First-principles data

[r²SCAN-D4//ωB97X-D3(BJ)] gaseous Zn(OH)(dmap), name: (1-dimethylamino-2-propoxo)(hydroxo)zinc (remark: not checked against measurements): IE_v = 8.28 eV, IP_ad (cation rearranges during geometry optimization) = 7.68 eV
[ωB97M-V/SMD//B3LYP-D4 with 12 explicit outer waters plus a DLPNO-CCSD(T) correction found without them] aqueous-phase deprotonation reaction [MoO₂(H₂O)₄]²⁺ → [MoO₂(OH)(H₂O)₃]⁺ + H⁺ (remark: the same calculation in ωB97M-V/SMD missed its lab check; the method's mean absolute error on like measurements is 1.9 log units): negative base-10 logarithm of the acid dissociation constant at 25 °C = -1.8
[HSE06 on r²SCAN geometries] amorphous indium gallium zinc oxide with an atomic ratio of In:Ga:Zn = 3:1:1, O atom (bonded to 2 In and 2 Zn; to 3 In and 1 Zn without the defect; 3.66 Å from the defect) at an O vacancy (charge 0; the missing O was bonded to 4 In; nearest metals In at 1.9 Å, In at 2.0 Å, In at 2.6 Å, In at 2.6 Å and In at 3.6 Å) (remark: such values missed their lab check; a learned potential made the glass): ¹⁷O quadrupole coupling constant (C_Q) = -2.65 MHz
[CCSD(T)//ωB97X-D3(BJ)] the gas-phase ligand exchange TiF4 + Zn(C2H5)2 → Ti(C2H5)F3 + Zn(C2H5)F (remark: not checked against measurements): ΔH of reaction at 298 K = 62.7 kJ mol⁻¹
[a collision-limit estimate on PBE0-D3(BJ)] the gas-phase reaction VCl3(OEt) → VCl3 + OEt (remark: not checked against measurements): upper bound on log10(k∞/s⁻¹) at 200 °C = -13.8, upper bound on log10(k∞/s⁻¹) at 300 °C = -7.9, upper bound on log10(k∞/s⁻¹) at 400 °C = -3.8
[ωB97M-V//ωB97X-D3(BJ)] gaseous Mo(EtCp)2H, name: bis(ethylcyclopentadienyl)hydridomolybdenum (remark: not checked against measurements; a ground state's spin is unsure): adiabatic ionisation potential (AIP) = 5.81 eV
[harmonic transition-state theory on r²SCAN+rVV10//rev-vdW-DF2] reaction Rh(C2H4)2(acac)* → Rh(C2H4)(acac)* + C2H4* on Rh(111), acac: acetylacetonate (remark: the same calculation in rev-vdW-DF2 missed its lab check on barriers; it probably has a faster way to split; DFT didn't follow the whole path; the slab's lower magnetic state isn't used): log10(kf/s⁻¹) at 200 °C = 8.7, log10(kf/s⁻¹) at 300 °C = 9.4, log10(kf/s⁻¹) at 400 °C = 10.0, log10 of the site-normalized backward rate constant in s⁻¹ at unit coverages, 300 °C = 6.0, log10 γ at 300 °C, γ = reaction probability per gas-surface collision = 0.0
[harmonic transition-state theory on r²SCAN+rVV10//rev-vdW-DF2] reaction CHC* → CH* + C* on Co/Si-terminated CoSi(100) precovered with 12.8 Si per nm², slab cell with a surface area of 1.17 nm² (remark: the same calculation in rev-vdW-DF2 missed its lab check on clean surfaces' barriers; the surface itself rearranges; the barrier may be too high, as the path starts above the reactants' lowest state; the products may have a lower form, or attract; the slab's lower magnetic state isn't used): log10 of the site-normalized backward rate constant in s⁻¹ at unit coverages, 300 °C = 5.5
[r²SCAN ΔSCF] alpha-quartz SiO₂ (P3₂21, trigonal), pair made of interstitial F and a S atom occupying an O lattice site, charge +1, atom: Si with 3 O at 1.58 to 1.59 Å and 1 S at 2.23 Å, 2.2 Å from the defect (remark: such values missed their lab check; the frozen core may make Si's shifts 10 to 20% too large): Si 2p core-level shift relative to the perfect crystal = 1.21 eV, Si 2p BE shift due to initial-state effects, relative to the perfect lattice = 1.60 eV, ΔEB(Si 2p) due to final-state effects (vs. the pristine host) = -0.39 eV
[r2SCAN meta-GGA] orthorhombic Y₃Rh₃Ga₈ intermetallic (Immm, orthorhombic), r2SCAN-relaxed structure, a < b < c: average Fermi velocity = 4.00 ×10⁵ m/s
[PBE0-D3(BJ)//ωB97X-D3(BJ)] gas-phase silylation Cu(acac)2 + SiH4 → Cu(SiH3)(acac) + Hacac, Hacac: acetylacetone (enol), acac: acetylacetonate (remark: not checked against measurements): enthalpy of the doublet transition state relative to the separated reactants at 298 K = 127.7 kJ mol⁻¹
[ωB97M-V/C-PCM//B3LYP-D4] oxidation of the Si-Si linkage in Si(SiH₃)F₂-SiH₃ (a molecular model of silicon) in aqueous media with HOCl as the oxidant, 1 M etchant, +3 explicit H2O, multi-step oxidation (remark: this method missed its lab check): G_rel of the reactant complex (RC) at 25 °C, with the infinitely separated reactants set to zero = 20.7 kJ mol⁻¹, ΔG of the adduct intermediate with respect to the separate reactants at 25 °C = 47.1 kJ mol⁻¹, Gibbs energy of the second transition state relative to the separated reactants (Si-O forms, Si-Si breaks and O-Cl breaks, 25 °C) = 77.6 kJ/mol, product-complex free energy at 25 °C, referenced to the free reactants = -456.4 kJ mol⁻¹
[a collision-limit estimate on PBE0-D3(BJ)] gas-phase reaction GaMe2(tBu) → GaMe2 + tBu (remark: not checked against measurements): upper bound on log10(k∞/s⁻¹) at 200 °C = -8.4, upper bound on log10(k∞/s⁻¹) at 300 °C = -3.6, upper bound on log10(k∞/s⁻¹) at 400 °C = -0.3
[rev-vdW-DF2] B adatom on Cu(111): minimum adsorbate–surface B–Cu distance = 1.88 Å
[r2SCAN meta-GGA] N on O's site in amorphous InGaZnO4 (cooled at 3 K/ps), at an O site originally bonded to Ga at 1.85 Å, Zn at 2.03 Å, Zn at 2.07 Å, Zn at 2.09 Å, Fermi level at the conduction band minimum, against ½N2 and ½O2 (remark: a learned potential made the glass; not checked against measurements, and a related check on crystals missed; a single hole may be bound too weakly; one site in one model; includes a lasting rearrangement of the glass): E^f (q = 0) = 4.61 eV
[ωB97M-V//ωB97X-D3(BJ)] vapor-phase In(OH)₃ splitting into neutral In(OH)₂ and OH fragments (remark: not checked against measurements): bond dissociation energy (BDE) at 0 K = 3.52 eV